First-principles data

1. m-HfO₂ (010) slab in vacuum (P21/c, 5 cation layers), bare: r2SCAN+rVV10 (remark: not checked against measurements) eff. coordination no., cation layer 1 from the surface, avg. of both faces 5.3, eff. coordination no., cation layer 2 from the surface, avg. of both faces 6.5, eff. coordination no., cation layer 3 from the surface, avg. of both faces 6.6